Calculated properties

Be7C2N2 (P-4m2) by DFT-r2SCAN → formation energy -0.62 eV/atom
CrPt (P4/mmm) by DFT-PBEsol → formation energy -0.17 eV/atom
GeTcO4 (P21/c) by DFT-r2SCAN → formation energy -1.72 eV/atom
monoclinic Au3GaO4 (C2) by DFT-r2SCAN → formation energy -0.64 eV/atom
cubic Pt2Se (Pm-3n) by r²SCAN+rVV10 → formation energy 0.07 eV/atom
monoclinic WO2 (P21/c) by DFT-HSE06 → formation energy -1.88 eV/atom [experimental value: formation enthalpy = -589.5 kJ/mol, or -2.037 eV/atom (298.15 K)]
BiSc2F3 (P2/m) by r²SCAN+rVV10 → formation energy -3.01 eV/atom
orthorhombic NiFeCrS4 (Imma) by DFT-r2SCAN → formation energy -0.75 eV/atom
monoclinic Mg4VO5 (C2/c) by r²SCAN+U → formation energy -2.86 eV/atom
tetragonal W2RuSi3 (P4mm) by DFT-r2SCAN → formation energy -0.22 eV/atom
orthorhombic Sr2Sc2O5 (Pnma) by DFT-r2SCAN → formation energy -3.46 eV/atom
monoclinic PdInF5 (P21) by DFT-r2SCAN → formation energy -2.16 eV/atom
rhombohedral GaMoO3 (R-3) by DFT-HSE06 → formation energy -1.67 eV/atom
rhombohedral TlSnO3 (R-3) by r²SCAN+rVV10 → formation energy -1.35 eV/atom
rhombohedral MgPNS2 (R-3) by r²SCAN+rVV10 → formation energy -0.84 eV/atom
monoclinic Nb5Mn4Pd (C2) by DFT-r2SCAN → formation energy -0.08 eV/atom
monoclinic Mo5O14F2 (Cm) by r²SCAN+rVV10 → formation energy -2.15 eV/atom
orthorhombic Y3TiO6 (Cmc21) by r²SCAN+U → formation energy -3.71 eV/atom
triclinic GaAl2MoTe6 (P1) by r²SCAN+rVV10 → formation energy -0.39 eV/atom
tetragonal Hf2W3Mo2Zn (P4/mmm) by DFT-r2SCAN → formation energy -0.09 eV/atom
monoclinic Fe2O3 (iron sesquioxide) (C2/m) by r²SCAN+U → formation energy -1.66 eV/atom [experimental value: Fe2O3 (haematite, R-3c): formation enthalpy = -824.2 kJ/mol (298.15 K)]
Heusler compound Ru2CrSi by DFT-r2SCAN → formation energy -0.52 eV/atom
monoclinic Co2CuGe3 (P21/c) by DFT-r2SCAN → formation energy -0.01 eV/atom
triclinic CrRuF8 (P-1) by r²SCAN+U+rVV10 → formation energy -2.26 eV/atom